First-principles data

| formula | symmetry | system | theory | remark | result | observed |
|---|---|---|---|---|---|---|
| baddeleyite (zirconium dioxide) | - | Sr dopant on a Zr site | r2SCAN with HSE06 band edges + a polaron self-interaction correction | a charge may not be stable; the host's gap may be too narrow; the carriers probably lie mostly on the host's atoms | ε(0/-1) − E$_{v}$ 1.11 eV; E$_{c}$ − ε(0/-1) 4.09 eV; ε(-1/-2) − E$_{v}$ 1.29 eV; E$_{c}$ − ε(-1/-2) 3.92 eV | - |
| monoclinic HfO2 | P21/c | S on O's site, on the 4e site with 3 Hf + 1 O neighbours at a mean 2.19 Å | r2SCAN with HSE06 band edges | an unsure finite-size correction; the host's gap may be too narrow | ε(+6/+4) − E$_{v}$ 0.83 eV; E$_{c}$ − ε(+6/+4) 4.86 eV; ε(+4/+2) − E$_{v}$ 1.39 eV; E$_{c}$ − ε(+4/+2) 4.29 eV | - |
| substitutional niobium on the molybdenum sublattice of a suspended 2H-MoS$_{2}$ monolayer at 2% compressive biaxial strain | - | - | dielectric-dependent range-separated hybrid r2SCAN | such values missed their lab check | ε(0/-1) − E$_{v}$ 0.91 eV; E$_{c}$ − ε(0/-1) 2.11 eV; CTL (0/-1) w.r.t. vacuum -5.67 eV | - |
| 3C-silicon carbide | F$\bar{4}$3m | In dopant on a C site | DD-RSH-CAM | this method missed its lab check | ε(+4/+3) − E$_{v}$ 0.32 eV; E$_{c}$ − ε(+4/+3) 2.12 eV; ε(+3/+2) − E$_{v}$ 0.64 eV; E$_{c}$ − ε(+3/+2) 1.80 eV; ε(+2/+1) − E$_{v}$ 1.36 eV; E$_{c}$ − ε(+2/+1) 1.09 eV | - |
| wurtzite InN | P63mc | Hf on In's site | DD-RSH-CAM + a hydrogenic model with r2SCAN's band mass | an unsure finite-size correction; spin-orbit coupling matters here, and is left out; less sure for a partly filled d or f shell; this method missed its lab check | ε(+1/0) − E$_{v}$ 0.68 eV; E$_{c}$ − ε(+1/0) 0.00 eV | - |
| beta-silicon nitride | P6$_{3}$/m | B dopant on a Si site | DD-RSH-CAM | this method missed its lab check | ε(0/-1) − E$_{v}$ 1.57 eV; E$_{c}$ − ε(0/-1) 5.31 eV | - |
| Al$_{7}$InN$_{8}$ | Cm | B at an interstitial site, ordered alloy | HSE06 | a lower state may be missing; the host's gap may be too narrow; this method missed its lab check | ε(+3/+2) − E$_{v}$ 2.29 eV; E$_{c}$ − ε(+3/+2) 2.26 eV; ε(+2/+1) − E$_{v}$ 2.80 eV; E$_{c}$ − ε(+2/+1) 1.75 eV; ε(+1/0) − E$_{v}$ 3.80 eV; E$_{c}$ − ε(+1/0) 0.75 eV | - |
| vacancy–substitutional complex V_Se–Cr_W in a freestanding 2H-WSe$_{2}$ sheet | - | - | HSE06 | such values missed their lab check | ε(+1/0) − E$_{v}$ -0.01 eV; E$_{c}$ − ε(+1/0) 2.08 eV; CTL (+1/0) w.r.t. vacuum -5.48 eV; ε(0/-1) − E$_{v}$ 1.00 eV; E$_{c}$ − ε(0/-1) 1.08 eV; CTL (0/-1) w.r.t. vacuum -4.47 eV | - |
| 2H-tungsten disulphide | - | K dopant on a W site | r2SCAN+rVV10 with HSE06 band edges | not converged with the cell's size | ε(0/-1) − E$_{v}$ 0.37 eV; E$_{c}$ − ε(0/-1) 1.21 eV | - |
| Si2CN4 | Aea2 | interstitial Al | r2SCAN with HSE06 band edges | a lower state may be missing; an unsure finite-size correction; the carriers may be the host's own; a charge may not be stable; the host's gap may be too narrow | ε(-1/-3) − E$_{v}$ 4.69 eV; E$_{c}$ − ε(-1/-3) 1.08 eV | - |
| anatase (titania) | - | Al dopant on a Ti site | r2SCAN with HSE06 band edges | a charge may not be stable; the carriers may be the host's own; the host's gap is unsure; the carriers probably lie mostly on the host's atoms; this method missed its lab check | ε(+3/+2) − E$_{v}$ 0.25 eV; E$_{c}$ − ε(+3/+2) 3.38 eV | - |
| diamond cubic silicon | - | substitutional Cu impurity, most stable configuration of each charge state | HSE06 | the spin is unsure | ε(-1/-2) − E$_{v}$ 0.97 eV; dε(-1/-2)/dP, referenced to the VBM 5 meV/GPa; pressure coefficient of E$_{C}$ − ε(-1/-2) -23 meV/GPa | Si (Fd-3m): defect level below the conduction band = 0.16 eV (for Cu, double acceptor, substitutional) |
| InGaZnO4 | P2/m | Li on Zn's site next to Sn on In's site, with its cations ordered, in its lowest form at each charge | HSE06 | the pair may not be bound; not checked against measurements | ε(+1/0) − E$_{v}$ 0.24 eV; dε(+1/0)/dP, referenced to the VBM -22 meV/GPa; pressure coefficient of E$_{C}$ − ε(+1/0) 45 meV/GPa | - |
| H adatom on freestanding monolayer 1T-PtSe$_{2}$ | - | - | dielectric-dependent range-separated hybrid r2SCAN | such values missed their lab check | ε(+1/0) − E$_{v}$ 1.00 eV; E$_{c}$ − ε(+1/0) 1.48 eV; CTL (+1/0) w.r.t. vacuum -5.45 eV; ε(0/-1) − E$_{v}$ 2.01 eV; E$_{c}$ − ε(0/-1) 0.47 eV; CTL (0/-1) w.r.t. vacuum -4.44 eV | - |
| HfZrO$_{4}$ (HZO) | P$\bar{1}$ | Mg at an interstitial site, ordered alloy | r2SCAN with HSE06 band edges | the carriers may be the host's own; a lower state may be missing; the host's gap may be too narrow; the carriers probably lie mostly on the host's atoms | ε(+2/+1) − E$_{v}$ 4.64 eV; E$_{c}$ − ε(+2/+1) 0.74 eV | - |
| Pb$_{2}$ZrTiO$_{6}$ (PZT 50/50) | R3m | Mo dopant on a Ti site | DD-RSH-CAM | less sure for a partly filled d or f shell | ε(+2/+1) − E$_{v}$ 2.20 eV; E$_{c}$ − ε(+2/+1) 2.19 eV | - |
| adatom of O on free-standing monolayer ZrNCl (β) | - | - | dielectric-dependent range-separated hybrid r2SCAN | the same atoms are lower as another defect; such values missed their lab check | ε(0/-2) − E$_{v}$ 3.27 eV; E$_{c}$ − ε(0/-2) 0.61 eV; CTL (0/-2) w.r.t. vacuum -4.70 eV | - |
| C (carbon) | Fd$\bar{3}$m | substitutional Rh impurity | r2SCAN with HSE06 band edges | less sure for a partly filled d or f shell; the host's gap may be too narrow | ε(+1/0) − E$_{v}$ 3.07 eV; E$_{c}$ − ε(+1/0) 2.23 eV; ε(0/-1) − E$_{v}$ 4.34 eV; E$_{c}$ − ε(0/-1) 0.96 eV | - |
| CuAu-ordered AlGaAs$_{2}$ | - | Sb dopant on an Al site, ordered alloy | r2SCAN with HSE06 band edges | - | ε(+2/+1) − E$_{v}$ 0.83 eV; E$_{c}$ − ε(+2/+1) 1.02 eV; ε(+1/0) − E$_{v}$ 1.29 eV; E$_{c}$ − ε(+1/0) 0.55 eV | - |
| Al$_{7}$ScN$_{8}$ | Cm | Zn at an interstitial site, ordered alloy | G0W0 from r2SCAN + r2SCAN relaxation energies | a lower state may be missing; not converged with the cell's size; a charge may not be stable; the host's gap may be too narrow; not checked against measurements | ε(0/-1) − E$_{v}$ 5.56 eV | - |
| bixbyite indium(III) oxide | - | Cr dopant on an In site, In site surrounded by 6 O atoms averaging 2.19 Å away, m$_{tot}$(q = +1) = 2 μB, m$_{tot}$(q = 0) = 3 μB, q = 0 not in its ground-state configuration | r2SCAN | this method missed its lab check | ε(+1/0) − E$_{v}$ 1.23 eV; E$_{c}$ − ε(+1/0) 0.44 eV | - |
| GeSi$_{3}$ | P$\bar{4}$m2 | Nb dopant on a Ge site, ordered alloy | HSE06 | less sure for a partly filled d or f shell; this method missed its lab check | ε(+1/0) − E$_{v}$ 0.26 eV; E$_{c}$ − ε(+1/0) 0.66 eV; ε(0/-1) − E$_{v}$ 0.52 eV; E$_{c}$ − ε(0/-1) 0.41 eV | - |
| cubic boron nitride | - | Co at an interstitial site | DD-RSH-CAM | a lower state may be missing; less sure for a partly filled d or f shell; a charge may not be stable; this method missed its lab check | ε(+3/+2) − E$_{v}$ 0.02 eV; E$_{c}$ − ε(+3/+2) 6.52 eV | - |
| ZB indium(III) phosphide | - | Ga dopant on a P site, overall spin moment 2 μB when the defect charge is +2, 3 μB when it is +1 | HISS | one charge is never the lowest (negative U); the same atoms are lower as another defect; the spin is unsure; this method missed its lab check | ε(+2/+1) − E$_{v}$ 0.16 eV; E$_{c}$ − ε(+2/+1) 1.56 eV | - |